First-principles data

* α-Al₂O₃ (space group R-3c), Y_Al–Oᵢ, charge +2, spin 1, about C1 symmetry, nucleus: Al with 6 O at 1.80 to 2.04 Å, 3.19 Å from the atom with the most spin: PBEsol on HSE06 geometries quadrupole coupling eQVzz/h of ²⁷Al -5.64 MHz, net spin on the atom (in its Voronoi cell) 0.014 electrons
* a-InGaZnO (In:Ga:Zn = 2:1:3), Zn atom (bonded to 4 O; 3.78 Å from the defect) at an O vacancy holding two H (charge 0; as two H on metals; the missing O was bonded to 3 In and 1 Zn; nearest metals In at 2.0 Å, Zn at 2.3 Å, In at 2.5 Å, In at 2.5 Å and Zn at 2.6 Å): DFT-r2SCAN (remark: not checked against measurements; a learned potential made the glass; with the core hole its sign may differ) initial-state Zn 1s binding-energy shift (relative to its element's mean in the defect-free film) 0.23 eV, initial-state Zn 1s binding-energy shift (relative to the same atom without the defect) -0.03 eV
* amorphous Ga-Zn oxide (Ga:Zn = 2:1), Zn atom (bonded to 4 O; 3.37 Å from the defect) at an O vacancy holding one H (charge -1; as H on metal; the missing O was bonded to 2 Ga and 1 Zn; nearest metals Ga at 1.6 Å, Zn at 1.8 Å, Ga at 3.1 Å, Zn at 3.4 Å and Ga at 3.5 Å): HSE06 on r2SCAN geometries (remark: such values missed their lab check; a learned potential made the glass; metals trap two of the electrons) quadrupole coupling C_Q of ⁶⁷Zn 30.5 MHz
* amorphous InGaZnO4, O atom (bonded to 2 In and 1 Ga; 3.26 Å from the defect) at an O vacancy holding one H (charge -1; as H on metal; the missing O was bonded to 1 In, 1 Ga and 1 Zn; nearest metals Ga at 1.7 Å, Zn at 1.7 Å, In at 2.4 Å, Ga at 2.6 Å and In at 2.9 Å): LAK on r2SCAN geometries (remark: such values missed their lab check; a learned potential made the glass; it may ionize in a larger cell; metals trap two of the electrons, and in HSE06 such forms are almost never as stable as charge +1) quadrupole coupling C_Q of ¹⁷O 5.04 MHz